Calculated properties

hexagonal SnTiHf (P6₃/mmc) by DFT-PBEsol => DOS within ~0.4 eV of E_F 0.856 states/eV per atom, mixing enthalpy with respect to P63/mmc Ti₂Sn and P63/mmc Hf₂Sn 87.63 meV atom⁻¹
hexagonal GaCuMn (P-6m2), (11-20) facet, slab thickness = 4.1 Å by DFT-PBEsol => mean nearest-neighbor separation 2.533 Å, slab thickness d between the centres of the outermost atoms 2.467 Å, shortest interatomic contact 2.511 Å
tetragonal Al₂CuNiLa (P4/nmm), (100) facet, slab thickness = 8.4 Å by optB86b-vdW (remark: doubtful: it includes the strain energy of another functional's geometry) => γ_surf 1.42 J m⁻²
tetragonal HfFr₄Te₄ (I-42m), (110) facet, slab thickness = 5.5 Å by hybrid DFT (HSE06) => calculated minimum direct band gap 2.348 eV